[HSE06 ΔSCF on r2SCAN geometries] amorphous InGaZnO4, Ga atom (with a share of the trapped electrons; neighbours O at 1.88, 1.93 and 1.97 Å; nearest metal Ga at 3.12 Å; 1.76 Å from the defect) at an O vacancy (charge 0; the missing O was bonded to 1 In and 3 Ga; nearest metals Ga at 1.8 Å, Ga at 2.3 Å, Ga at 2.3 Å, In at 2.4 Å and Ga at 3.6 Å) (remark: not checked against measurements; a learned potential made the glass; it may ionize in a larger cell): core-level Ga 2p binding-energy shift (relative to its element's mean in the defect-free film) = -1.29 eV
[r2SCAN ΔSCF on r2SCAN+rVV10 geometries] fully H-covered Si(111) (one terminal H per top Si), Cl atom (in Cl3Hf; bonded to Hf; one of 3 alike) of the adsorbed product of the step Si-H* + HfCl4 → Si-HfCl3* + HCl, coverage 0.87 per nm² (remark: not checked against measurements; the product may have lower forms): core-level Cl 2p3/2 binding-energy shift (relative to Cl bonded to Hf in gaseous HfCl4) = -1.60 eV, initial-state part of the Cl 2p3/2 shift (relative to Cl bonded to Hf in gaseous HfCl4) = -0.03 eV, final-state (screening) part of the Cl 2p3/2 shift (relative to Cl bonded to Hf in gaseous HfCl4) = -1.57 eV